DFT results

## AgBaBr6 in R-3m
DFT (PBEsol) results
remark: without LO-TO splitting
top zone-centre optical mode: 188 cm⁻¹